{"formula": "otherwise H-terminated Si(001)-(2×1)", "case": "reaction I* + H* → HI(g) (recombinative desorption) at the two atoms of one dimer (Ge-I and Ge-H), 2.36 nm² surface cell", "xc": "HSE06-D3(BJ)//r2SCAN+rVV10 with a CCSD(T) cluster correction", "remark": "not checked against measurements", "reaction energy (to the separated products) [eV]": 2.56}
{"formula": "rutile TiO2", "sg": "P42/mnm", "case": "F on O's site, charge +1, atom: O with 3 Ti at 1.82 to 2.02 Å, 3.9 Å from the defect", "xc": "r2SCAN ΔSCF", "remark": "such values missed their lab check", "core-level O 1s binding-energy shift (relative to the perfect crystal) [eV]": 0.31, "initial-state part of the O 1s shift (relative to the perfect crystal) [eV]": 0.23, "final-state (screening) part of the O 1s shift (relative to the perfect crystal) [eV]": 0.08}
{"formula": "initially bare TiN(100), after adsorbing 16.8 H per nm²", "case": "removal of one surface atom as TiH(g), 0.71 nm² cell", "xc": "RPBE//r2SCAN+rVV10", "remark": "not checked against measurements; a rebuilt layer, which a real surface needn't reach; an upper bound", "removal energy (at the easiest site found, with any ligands taken from the surface) [eV]": 6.37}
{"formula": "low-density amorphous InGaZnO4 (5.53 g/cm³)", "case": "O atom (bonded to 2 In and 2 Zn; 2.97 Å from the defect) at an O vacancy holding one H (charge +1; as H on metal; the missing O was bonded to 1 Ga and 2 Zn; nearest metals Ga at 1.7 Å, Zn at 2.0 Å, Ga at 3.0 Å, Zn at 3.1 Å and Ga at 3.7 Å)", "xc": "r2SCAN", "remark": "such values missed their lab check; a learned potential made the glass", "quadrupole coupling C_Q of ¹⁷O [MHz]": -2.39, "field-gradient asymmetry η": 0.59}
{"formula": "MgAl2O4 spinel", "case": "Ba_{Mg} defect", "xc": "DD-RSH-CAM", "remark": "the carriers may be the host's own; a charge may not be stable; the host's gap may be too wide", "transition level above valence band (+2/0) [eV]": 2.22, "transition level below conduction band (+2/0) [eV]": 7.02}
{"formula": "OH-terminated a-WO3 (4.1 OH/nm²) as a model for tungsten native oxide", "case": "reaction [C4H12NSi]H* + Hf(NMe2)4 → [C4H12NSi]Hf(NMe2)3* + HNMe2 (Hf(NMe2)4 = tetrakis(dimethylamido)hafnium) at a full inhibitor layer of bis(dimethylamino)dimethylsilane (bound by SiMe2(NMe2)2 + 2 H* → SiC4H13N* + C2H7N; 2.0 per nm²), in-plane cell area 1.46 nm², pressure of the gas 10 Pa", "xc": "transition-state theory on ωB97M-V//r2SCAN+rVV10", "remark": "not checked against measurements; a structure isn't fully relaxed; from a constrained structure, not a true saddle; one patch of a glass that a learned potential made; other bonds change too; the reference layer relaxed to a lower form; with estimated vibrations", "log10 of the reverse rate constant in s⁻¹ (250 °C)": -7.2, "log10 of the reaction probability per collision (250 °C)": -17.1}
{"formula": "In-Ga-Zn oxide (amorphous, 2:2:1 metal atomic ratio)", "case": "O atom (bonded to 1 In and 2 Ga; 3.26 Å from the defect) at interstitial H (charge -1; as H on metal; nearest metals In at 1.7 Å, In at 3.1 Å, In at 3.2 Å, Ga at 3.4 Å and Ga at 3.5 Å)", "xc": "r2SCAN", "remark": "such values missed their lab check; a learned potential made the glass; usually not the lowest form at this charge; includes a lasting rearrangement of the glass", "quadrupole coupling C_Q of ¹⁷O [MHz]": 5.69, "field-gradient asymmetry η": 0.59}
{"formula": "clean Si(001)-2×1", "case": "band of the symmetric Si-H stretch of SiH2 bonded to Ge and Si (mixed with the Si-H stretch of SiH3 bonded to Si; one mode per cell) at the reacting site after the step Si2H6(g) → Si2H5* + H* (at neighbouring atoms of two dimers in one row (bare Si and bare Ge)), 2.4 nm² cell", "xc": "r2SCAN+rVV10", "remark": "the product may have lower forms", "mean length of the stretching bonds [Å]": 1.486, "Cartesian force constant between the bond's two atoms (along the bond) [eV/Å²]": 16.6, "share of the named motion in the band [%]": 54}